Computed values

Calculations on CaAgSi2 in Pnma with r2SCAN yield a V_zz(Ca) of -0.51 ×10²¹ V/m², an electric field gradient asymmetry η at the calcium nucleus of 0.19, an absolute value of the nuclear quadrupole coupling constant of calcium of 0.500 MHz, a highest Ca NQR frequency of 0.107 MHz, a V_zz(Ag) of 4.02 ×10²¹ V/m² and an electric field gradient asymmetry η at the silver nucleus of 0.91.
With r2SCAN, we obtain for Rh4Sc5Si6 in #71 a V_zz(Rh) of -4.99 ×10²¹ V/m² and an electric field gradient asymmetry η at the rhodium nucleus of 0.87.
With r2SCAN+rVV10, we obtain for Bi2Sn2La5 in #64 a V_zz(Sn) of 14.3 ×10²¹ V/m², an electric field gradient asymmetry η at the tin nucleus of 0.12, a V_zz(Bi) of 11.9 ×10²¹ V/m², an electric field gradient asymmetry η at the bismuth nucleus of 0.81, an absolute value of the nuclear quadrupole coupling constant of bismuth of 122 MHz and a highest Bi NQR frequency of 19.2 MHz.
With r2SCAN, we obtain for Al2Zn2Ca in #139 a V_zz(Ca) of 1.20 ×10²¹ V/m², an electric field gradient asymmetry η at the calcium nucleus of 0.00, an absolute value of the nuclear quadrupole coupling constant of calcium of 1.18 MHz, a highest Ca NQR frequency of 0.254 MHz, a V_zz(Zn) of -2.55 ×10²¹ V/m² and an electric field gradient asymmetry η at the zinc nucleus of 0.00.
With r2SCAN+rVV10, we obtain for Eu2IBr3 in #186 a V_zz(I) of 1.06 ×10²¹ V/m², an electric field gradient asymmetry η at the iodine nucleus of 0.00, an absolute value of the nuclear quadrupole coupling constant of iodine of 17.6 MHz and a highest I NQR frequency of 5.27 MHz.
With r2SCAN+rVV10, we obtain for UO2(O2)·4H2O in #15 a V_zz(U) of 96.0 ×10²¹ V/m² and an electric field gradient asymmetry η at the uranium nucleus of 0.04.
With r2SCAN, we obtain for TiCu4Se4 in #121 a V_zz(Ti) of 0.175 ×10²¹ V/m², an electric field gradient asymmetry η at the titanium nucleus of 0.00, an absolute value of the nuclear quadrupole coupling constant of titanium of 1.05 MHz, a highest Ti NQR frequency of 0.225 MHz, a V_zz(Se) of -2.25 ×10²¹ V/m² and an electric field gradient asymmetry η at the selenium nucleus of 0.29.
Calculations on Cu15Ge4 in I-43d with r2SCAN yield a V_zz(Ge) of -0.28 ×10²¹ V/m², an electric field gradient asymmetry η at the germanium nucleus of 0.00, an absolute value of the nuclear quadrupole coupling constant of germanium of 1.31 MHz and a highest Ge NQR frequency of 0.219 MHz.